crystal & system & method & remark & initial-state Si 2p core-level shift (CLS, binding-energy scale) from pristine bulk for one atom in the shell 3.2 Å from the defect center, higher in value of the shell's 2 site classes [eV] & initial-state Si 2p core-level shift ΔEB with respect to the perfect crystal for the atom at 3.4 Å from the defect centre [eV] & initial-state O 1s core-level shift ΔEB with respect to the perfect crystal for the atom at 3.7 Å from the defect centre [eV] & initial-state O 1s core-level shift ΔEB with respect to the perfect crystal for the atom at 3.8 Å from the defect centre [eV] & O 1s binding energy shift from the defect-free crystal in the initial-state approximation, for one atom 4.1 Å from the defect centre (lower value of 2 site types at this distance) [eV] & initial-state O 1s core-level shift (CLS, binding-energy scale) from pristine bulk for one atom in the shell 4.1 Å from the defect center, higher in value of the shell's 2 site classes [eV] \\
\hline
low quartz (SiO2) & H_i-Sn_Si associate, charge -1 & DFT (r2SCAN) & such values missed their lab check & -1.40 & -1.36 & -0.95 & -0.89 & -0.78 & -0.69 \\